First-principles data

Crystal, Case, Functional, Remark, Result
OH-terminated a-InGaZnO4 (rearranged) after substitution of Br for 3.4 OH per nm², in-plane supercell area: 1.16 nm2, r2SCAN+rVV10, "a rebuilt layer, which a real surface needn't reach; one patch of a glass that a learned potential made", "⟨q_Bader⟩ before modification, surface Ga sites taking up 1 added Br 1.92 e; average Bader charge on surface Ga atoms with 1 added Br, after surface modification 1.80 e; average initial length of the Ga–O back bonds left unbroken by the modification, for surface Ga atoms that bond to 1 added Br 1.877 angstrom; average backbond length to O after the modification for surface Ga bound to 1 of the added Br (intact backbonds only) 1.852 angstrom"
initially bare monoclinic HfO2 (-111) surface at a HCl coverage of 10.7 nm⁻², in-plane supercell area: 1.31 nm2, r2SCAN+rVV10, "a rebuilt layer, which a real surface needn't reach", "⟨q_Bader⟩ before modification, surface Hf sites taking up 1 added Cl 2.69 e; average Bader charge on surface Hf atoms with 1 added Cl, after surface modification 2.70 e; average initial length of the Hf–O back bonds left unbroken by the modification, for surface Hf atoms that bond to 1 added Cl 2.160 angstrom; average backbond length to O after the modification for surface Hf bound to 1 of the added Cl (intact backbonds only) 2.132 angstrom"
"Si(100)-(2×1) with one OH and one H on each dimer, all OH on the same side of the dimer row, after replacing 2.5 OH per nm² by F", in-plane supercell area: 1.18 nm2, r2SCAN+rVV10, -, "⟨q_Bader⟩ before modification, surface Si sites taking up 1 added F 0.81 e; average Bader charge on surface Si atoms with 1 added F, after surface modification 0.81 e; average backbond length to Si before the modification for surface Si bound to 1 of the added F (intact backbonds only) 2.379 angstrom; d_bb(Si–Si), mean over intact back bonds, after modification, surface Si bonded to 1 added F 2.376 angstrom"
"initially bare Al(110), after adsorbing 13.3 Cl per nm²", 0.90 nm² cell, r2SCAN+rVV10, "a rebuilt layer, which a real surface needn't reach", "pre-modification mean Bader charge, lifted surface Al bonded to 4 added Cl -0.07 e; mean net Bader charge after modification, lifted surface Al atoms bonded to 4 added Cl atoms 2.47 e"